{"compound": "VCl₂", "space_group": "C2/m", "system": "-3% isotropic strain within the (001) plane", "method": "DFT-LDA", "magnetic moment [μ_B/atom]": 0.0}
{"compound": "V2PtNiSi2", "space_group": "R3m", "method": "SCAN", "magnetic moment [μ_B/atom]": 0.3}
{"compound": "VFe6Co5", "space_group": "Cmmm", "system": "+6.75% shear strain between [100] and [010]", "method": "revPBE", "remark": "doubtful", "magnetic moment [μ_B/atom]": 1.9}
{"compound": "Mn₂SnS₄", "space_group": "Cmmm", "system": "-1.2% isotropic strain within the (001) plane", "method": "WC", "magnetic moment [μ_B/atom]": 0.0}
{"compound": "Mn₅S₈", "space_group": "C2/m", "method": "GGA-PBEsol", "magnetic moment [μ_B/atom]": 0.1}
{"compound": "beta-MnO₂", "system": "+1.5% uniaxial deformation along [110]", "method": "GGA-PBEsol", "magnetic moment [μ_B/atom]": 0.0}
{"compound": "CoSb", "space_group": "P6₃/mmc", "system": "same cell size and shape as CoAs", "method": "DFT-LDA", "magnetic moment [μ_B/atom]": 0.0}
{"compound": "CoPtPd", "space_group": "P3m1", "method": "GGA-PBE", "magnetic moment [μ_B/atom]": 0.9}
{"compound": "K₆MnO₄", "space_group": "P6₃mc", "method": "PBE+U", "magnetic moment [μ_B/atom]": 0.0}
{"compound": "Bi₂RuFeO₆", "space_group": "P4/mmm", "method": "GGA-PBE", "magnetic moment [μ_B/atom]": 0.6}
{"compound": "RbFe₂S₃", "space_group": "Cmcm", "method": "r²SCAN", "magnetic moment [μ_B/atom]": 0.8}
{"compound": "K2MnHgF6", "space_group": "I4/mmm", "method": "r²SCAN", "magnetic moment [μ_B/atom]": 0.0}